Computed values

1. TiTaAlN (titanium tantalum aluminum nitride) (P-6m2, #187), (11-20) face, t_film = 4.5 Å: MACE-MPA-0 (machine-learned potential) surface energy 2.10 J/m²